Calculations on MnNiP (P4/nmm) with WC yield a density of states within about 0.2 eV of the Fermi level of 0.529 states/eV per atom, a spin polarisation near the Fermi level of -72.51 %, a largest spin moment on one atom of 2.063 μB, a magnetocrystalline anisotropy (positive for an easy axis) of -0.091 meV/atom, a magnetocrystalline anisotropy per volume (positive for an easy axis) of -1.312 MJ/m³ and an orbital moment of the most magnetic element of 0.015 μB.
Calculations on CdGe₃C₂ (P3m1) with DFT-r2SCAN yield a density of states within about 0.2 eV of the Fermi level of 0.286 states/eV per atom.